Calculated properties

| compound | symmetry | system | functional | remark | result |
|---|---|---|---|---|---|
| TaGeSi | P3212 | (0001) surface, 8.9 Å film | GGA-PBE | doubtful: it includes the strain energy of another functional's geometry | surface energy σ 2.0 J m-2 |
| CdZn4SSe4 | Imm2 | (100) surface, 4.0 Å film | RPBE | - | VBM depth below vacuum 5.7 eV |
| PdTe2 | - | (10-10) thin film, about 11 Å thick | GGA-PBE | - | lattice constant a 4.098 Å; lattice parameter b 5.228 Å; nearest-neighbor distance averaged over all atoms 2.676 Å; vertical distance between the top and bottom atoms 9.277 Å |
| rock-salt ZrN(001) | Fm-3m | 9.2 Å film | GGA-PBE | - | near-Fermi-level density of states (DOS, window half-width ≈ 0.2 eV) 0.470 states/eV per atom |